Calculated properties

| compound | symmetry | functional | result |
|---|---|---|---|
| KNaSrSn | F-43m, cubic | r2SCAN | density 3.36 g/cm³; energy above competing phases 37 meV/atom; cohesive energy 2.12 eV/atom |
| MgCoNi5Ge | Immm | r2SCAN | density 8.17 g/cm³; cohesive energy 4.27 eV/atom; states at Fermi level 0.652 per eV per atom |
| TlFeCl3F | Amm2 | r2SCAN+U+rVV10 | density 4.40 g/cm³; energy above competing phases 51 meV/atom |
| CsFeSiO₄ | Cc, monoclinic | r2SCAN | density 3.86 g/cm³; cohesive energy 5.43 eV/atom |
| Cs₁₈Cu₅O₆Te₆ | P1, triclinic | r2SCAN | density 4.12 g/cm³; energy above competing phases 25 meV/atom; cohesive energy 2.94 eV/atom |
| Cr₃IrN | P-4m2, tetragonal | PBEsol | density 11.15 g/cm³; states at Fermi level 1.08 per eV per atom |
| CuZnAlCrSe₄ | C2, monoclinic | r2SCAN+rVV10 | density 4.89 g/cm³; cohesive energy 3.67 eV/atom; states at Fermi level 0.136 per eV per atom |
| Mn₃ZrF₆ | R-3m, rhombohedral | r2SCAN+U | density 2.05 g/cm³; energy above competing phases 432 meV/atom |
| KClO₂ | Cmcm, orthorhombic | r2SCAN | density 2.48 g/cm³; energy above competing phases 362 meV/atom; cohesive energy 2.73 eV/atom |
| Ba₃P₁₄ | C2, monoclinic | r2SCAN+rVV10 | density 3.19 g/cm³; energy above competing phases 26 meV/atom; cohesive energy 3.91 eV/atom |
| ErAuSb | F-43m | r2SCAN+rVV10 | density 10.77 g/cm³; energy above competing phases 201 meV/atom; states at Fermi level 0.64 per eV per atom |
| Dy2Ni3B6 | Cmmm | PBE | density 8.09 g/cm³; energy above competing phases 4 meV/atom; states at Fermi level 0.46 per eV per atom |
| Na₅Ni₆As₆ | Cmm2, orthorhombic | r2SCAN | density 4.79 g/cm³; energy above competing phases 36 meV/atom; cohesive energy 3.36 eV/atom; states at Fermi level 0.68 per eV per atom |
| V(OH)Br | I41md | r2SCAN+U | density 4.00 g/cm³ |
| Rb₂Ni₃Se₄ | Fmmm, orthorhombic | r2SCAN+rVV10 | density 5.10 g/cm³; energy above competing phases -57 meV/atom; cohesive energy 3.77 eV/atom |
| SrLu₂O₂F₄ | Pm, monoclinic | r2SCAN+rVV10 | density 8.34 g/cm³; energy above competing phases 170 meV/atom; cohesive energy 6.32 eV/atom |